regular silicon-silicon bond near the interface of SiO2 with (001) silicon (structural model 2), Δz = 0.7 Å into Si from interface 1, bonded to 1 O, 3 Si; HSE06 hybrid DFT (remark: one site in one model; shallow levels aren't counted); q for all E_F within the Si band gap: 0.00 e
O vacancy near the interface of La-doped HfO2/SiO2 on Si(001), 0.2 Å into the amorphous HfO2 from interface 2, the first interface of SiO2 with HfO2; HSE06 hybrid DFT (remark: one site in one model; shallow levels aren't counted; includes a wider rearrangement of the stack; a lower structure may be missing); q for all E_F within the Si band gap: 2 e